Ga₆SeS₅ [No. 8] (biaxial ε_∥ = +2%, (100) plane) was studied in PBE+D3(BJ), where its a-axis lattice constant equals 15.67 Å, its cell length b equals 3.719 Å, its lattice constant c equals 11.67 Å, its calculated density equals 3.988 g/cc, its nearest-neighbor distance averaged over all atoms equals 2.373 Å and its minimum first-shell coordination distance d_min of Ga equals 2.352 Å.
Li4In2GaAs [R-3m] was studied in DFT (PBEsol), where its calculated density equals 4.843 g/cc, its nearest-neighbor distance averaged over all atoms equals 2.730 Å, its a-axis lattice constant equals 4.593 Å, its lattice constant c equals 22.64 Å and its average As-site bond length (8 nearest neighbors) equals 2.752 Å.
Within DFT (PBEsol), Ni₂Na [No. 227] (remark: without LO-TO splitting) is found to have a top zone-centre optical mode of 300 cm⁻¹.
Within DFT (LDA), Ta₂HfC₃ [No. 71] (biaxial ε_∥ = -0.5%, (001) plane) is found to have a N(E) within ~0.2 eV of E_F of 0.273 states/eV per atom, a strain energy per atom of 1.438 meV atom⁻¹ and a mean in-plane stress (negative in compression) of -3.611 GPa.